First-principles data

Mg2Pd (Fd-3m), r2SCAN structure
functional: r2SCAN + Boltzmann transport with a constant mean free path
remark: this method missed its lab check; the bands' parts of the mean Hall coefficient nearly cancel, so unequal scattering could change even its sign
ordinary RH (295 K, B → 0): -0.627 ×10⁻¹⁰ m³/C

Pd3Ta4Te16 (No. 12), r2SCAN-relaxed structure, b < c < a
functional: r2SCAN+SOC + Boltzmann transport with a constant relaxation time
remark: the same calculation in r2SCAN missed its lab check on Hall coefficients for a constant mean free path; without dispersion, so weakly bound layers or chains may lie too far apart; the mean Hall coefficient's sign depends on the scattering that is assumed; may not be converged; so anisotropic that a polycrystal's value can lie far from the mean
directionally averaged low-field Hall coefficient R0 at T = 295 K: -1.66 ×10⁻¹⁰ m³/C

Co2PdTa4Se12 (C2/m), r2SCAN structure, axes b < a < c
functional: LAK + Boltzmann transport with a constant mean free path
remark: the same calculation in r2SCAN missed its lab check; without dispersion, so weakly bound layers or chains may lie too far apart; its Fermi surface is small, so slight doping could change this greatly; may not be converged; so anisotropic that a polycrystal's value can lie far from the mean; numerically unsure, as it hardly conducts in one direction
directionally averaged low-field Hall coefficient R0 at T = 295 K: -110 ×10⁻¹⁰ m³/C

SnCuCa (No. 44), r2SCAN-relaxed structure, a < c < b
functional: LAK + Boltzmann transport with a constant mean free path
remark: the same calculation in r2SCAN missed its lab check; so anisotropic that a polycrystal's value can lie far from the mean
low-field ordinary Hall constant at 295 K for a field applied along the a direction (positive if hole-like): 4.25 ×10⁻¹⁰ m³/C
ordinary RH (B ∥ b, B → 0, 295 K): 6.02 ×10⁻¹⁰ m³/C
ordinary part of the weak-field Hall coefficient at 295 K for H//c (RH < 0 if electron-like): 3.73 ×10⁻¹⁰ m³/C
directionally averaged low-field Hall coefficient R0 at T = 295 K: 4.67 ×10⁻¹⁰ m³/C